formula, space group, method, remark, formation energy per atom [eV atom⁻¹], expt.
trigonal Cd6S3SeTe2, P3m1, PET-MAD-S 1.6 (machine-learned potential), -, -0.70, -
tetragonal LaAuAl3, I4mm, PBE, -, -0.67, -
monoclinic HfZrTi2O8, Pm, PBEsol, -, -3.34, -
hexagonal TaMoS4, P-6m2, PBE+D3(BJ), -, -1.08, -
rhombohedral NiHfO3, R3c, PBE, doubtful: it includes the strain energy of another functional's geometry, -2.27, -
B2 CoAl, -, PBE, -, -0.57, "formation enthalpy = -26.4 kcal/mol, or -0.572 eV/atom (CsCl type)"
trigonal TaNb2C3, P-3m1, MACE-MPA-0 (machine-learned potential), -, -0.58, -
trigonal Ga5Sc3N8, P3m1, r2SCAN, -, -1.05, -
hexagonal HfWN2, P-6m2, PET-OMAD-S (machine-learned potential), -, -1.00, -
GaAsP2S6, R3, vdW-DF-cx, -, -0.38, -
orthorhombic CuZnAlAs2, Pmmm, r2SCAN, -, 0.13, -
orthorhombic YLiTi2O6, Pmn2_1, PW91, -, -3.19, -